Computed values

We ran r2SCAN on neutral V(Si) in Zn₂Si₂As₃P [No. 5] (Si-rich growth conditions) (remark: ends as As on Si's site beside a vacancy of As) and found that its change of net moment is 0.0 μB.